DFT results

| formula | space group | case | functional | density of electronic states g(E) within roughly 0.4 eV on either side of the Fermi level [states/eV per atom] |
|---|---|---|---|---|
| ordered Sn$_{0.125}$Ge$_{0.25}$Si$_{0.625}$ | P3m1, trigonal | aluminum at the germanium position (next to 1 Ge and 3 Si), 1 out of 8 | LDA | 0.100 |